Calculated properties

HSE12s+SOC predicts that orthorhombic HfPtGe [No. 62] (in the unit cell of WPtGe) has an electronic DOS in a window of about ±0.4 eV centered on the Fermi energy of 0.197 states/eV per atom. MS0 predicts that tetragonal CoCuO₄ [No. 109] (at p = 4 GPa) has an electronic DOS in a window of about ±0.4 eV centered on the Fermi energy of 0.466 states/eV per atom and a spin polarization near E_F of -45.29 %. r2SCAN+rVV10 predicts that trigonal V₂Sn₃SSe₉ [No. 156] (in the unit cell of Ta₂Sn₃SSe₉) has an electronic DOS in a window of about ±0.4 eV centered on the Fermi energy of 0.366 states/eV per atom, a spin polarization near E_F of 67.76 % and a maximum atom-resolved spin moment of 1.504 Bohr magnetons. r2SCAN meta-GGA predicts that trigonal KV₂Br₆ [No. 162] (magnetic moments reversed on every other (0001) plane) has an electronic DOS in a window of about ±0.4 eV centered on the Fermi energy of 0.605 states/eV per atom, a maximum atom-resolved spin moment of 2.345 Bohr magnetons and a total energy referenced to the ferromagnetically initialised calculation of 0.97 meV per V atom. DFT (PBEsol) gives rhombohedral Cu₇S₅SeTe [No. 160] (at p = 9 GPa) an electronic DOS in a window of about ±0.4 eV centered on the Fermi energy of 0.620 states/eV per atom. r2SCAN meta-GGA gives rhombohedral Co₃Pd₂ [No. 166] (moments aligned ferromagnetically) an electronic DOS in a window of about ±0.4 eV centered on the Fermi energy of 0.913 states/eV per atom, a spin polarization near E_F of -68.79 % and a maximum atom-resolved spin moment of 2.144 Bohr magnetons. HSE12 predicts that orthorhombic NbMoWReSe₈ [No. 25] (biaxial ε_∥ = -0.75%, (010) plane) has an electronic DOS in a window of about ±0.4 eV centered on the Fermi energy of 0.255 states/eV per atom. r2SCAN meta-GGA gives orthorhombic Cr₂Pd₃Pt₃ [No. 69] (moments aligned ferromagnetically) an electronic DOS in a window of about ±0.4 eV centered on the Fermi energy of 1.130 states/eV per atom, a spin polarization near E_F of 43.40 % and a maximum atom-resolved spin moment of 3.213 Bohr magnetons. SG4 predicts that monoclinic C₄H₂N₂Se₄ [No. 14] (at p = 4.5 GPa) has an electronic DOS in a window of about ±0.4 eV centered on the Fermi energy of 0.290 states/eV per atom. r2SCAN meta-GGA predicts that monoclinic CuGeO₃ [No. 14] (+3% (001) biaxial strain, out-of-plane dimension fixed) has an electronic DOS in a window of about ±0.4 eV centered on the Fermi energy of 0.462 states/eV per atom, a strain energy of 17.26 meV per atom and a direction-averaged in-plane stress σ_ip (positive for tension) of 8.606 GPa. WC predicts that tetragonal ZnFe₂O₄ [No. 141] has an electronic DOS in a window of about ±0.4 eV centered on the Fermi energy of 0.629 states/eV per atom and a maximum atom-resolved spin moment of 3.511 Bohr magnetons. As measured, ZnFe2O4 (Fd-3m) has an ordered moment of 4 μB (for Fe, 4.2 K). DFT-LDA predicts that monoclinic Ta₃WAs₄ [No. 8] has an electronic DOS in a window of about ±0.4 eV centered on the Fermi energy of 0.413 states/eV per atom. mBEEF predicts that Cr4ZrSe8 [P-3m1] (on the lattice of Cr4TiSe8) has an electronic DOS in a window of about ±0.4 eV centered on the Fermi energy of 0.274 states/eV per atom, a spin polarization near E_F of 51.17 % and a maximum atom-resolved spin moment of 3.049 Bohr magnetons. DFT (PBEsol) gives orthorhombic Ta₂NbC₃ [No. 65] an electronic DOS in a window of about ±0.4 eV centered on the Fermi energy of 0.316 states/eV per atom and an energy relative to the Cmcm ordering of 0.179 meV per atom. r2SCAN meta-GGA gives tetragonal Cd₄MnPd₅ [No. 123] (magnetic moments reversed on every other (100) plane) an electronic DOS in a window of about ±0.4 eV centered on the Fermi energy of 0.288 states/eV per atom and a maximum atom-resolved spin moment of 4.017 Bohr magnetons. mBEEF predicts that trigonal Ta₄MoSi₃C₈ [No. 156] has an electronic DOS in a window of about ±0.4 eV centered on the Fermi energy of 0.401 states/eV per atom.